According to GGA-PBE, KMgBi (P4/nmm) (+0.75% [100]/[001] shear strain) has a lowest ω_opt(Γ) (< 0 if imaginary) of 52.55 1/cm.
At the GGA-PBEsol level, GaAl2Sb3 (Imm2) shows a lowest ω_opt(Γ) (< 0 if imaginary) of 57.37 1/cm.
At the GFN1-xTB (tight binding) level, TaSi3C4 (P3m1) shows a lowest ω_opt(Γ) (< 0 if imaginary) of 57.83 1/cm.
According to PET-OMat-S (machine-learned potential), HfZrN (Cmmm) has a lowest ω_opt(Γ) (< 0 if imaginary) of -91.20 1/cm.
According to GGA-PBEsol, ordered In0.5Al0.5N (P3m1) (+1.5% strain along the [0001] axis, no transverse cell relaxation) has a lowest ω_opt(Γ) (< 0 if imaginary) of 143.4 1/cm.
At the GFN1-xTB (tight binding) level, Ga3Al3P4As2 (Pmm2) shows a lowest ω_opt(Γ) (< 0 if imaginary) of 52.16 1/cm.
According to GGA-PBE, ordered ZnS0.5Te0.5 (R3m) (under uniaxial strain of +0.75% in the [0001] direction) has a lowest ω_opt(Γ) (< 0 if imaginary) of 53.75 1/cm.
At the PET-OMat-S (machine-learned potential) level, HgZnSeTe (Amm2) shows a lowest ω_opt(Γ) (< 0 if imaginary) of -89.00 1/cm.
According to GGA-PBE, 2H-Ag (ε_biax = -3.6% in the (0001) plane) has a lowest ω_opt(Γ) (< 0 if imaginary) of 56.29 1/cm.
According to GGA-PBEsol, wurtzite ZnTe (P63mc) has a lowest ω_opt(Γ) (< 0 if imaginary) of 44.20 1/cm.
At the GGA-PBEsol level, ordered InP0.5As0.5 (P-4m2) (+4.5% [001]/[100] shear strain) shows a lowest ω_opt(Γ) (< 0 if imaginary) of 55.57 1/cm.
At the PET-OMAD-S (machine-learned potential) level, MgCdHgTe3 (P3m1) shows a lowest ω_opt(Γ) (< 0 if imaginary) of 15.67 1/cm.